Simulation summary

## BiSb3Se4Cl4 (space group Cm)
r2SCAN+D3(BJ) results
formation enthalpy: -0.7 eV/atom

## Li4CdP2 (space group R-3m), neutral missing Li atom (6-fold site), 28-atom cell
HSE03 results
calculated largest spacing between adjacent energy levels near the Fermi level: 0.930 eV
calculated energy gap between occupied and unoccupied states: 0.000 eV